Crystal	System	Method	Force pulling the SiF fragment back toward the surface at 8.8 fs [eV/Å]	Force pulling the SiF fragment back toward the surface at 19.3 fs [eV/Å]	Force pulling the SiF fragment back toward the surface at 29.8 fs [eV/Å]	Force pulling the SiF fragment back toward the surface at 44.8 fs [eV/Å]	Force pulling the SiF fragment back toward the surface at 61.3 fs [eV/Å]	Force pulling the SiF fragment back toward the surface at 79.3 fs [eV/Å]
slab of Si(100)-(2×1) with the dimer atoms capped by one OH each along one side of the row and one H each along the other, and 3.4 OH per nm² subsequently exchanged for F	recoil ejection of SiF from the surface, 1.18 nm² cell, 0 K, one simulation of a 8.666 eV kick along the outward normal to the whole SiF unit, which is anchored by 3 Si-Si bonds and whose Si sits 1.51 Å below the top atom	r2SCAN molecular dynamics	3.46	4.62	2.79	1.27	1.14	1.05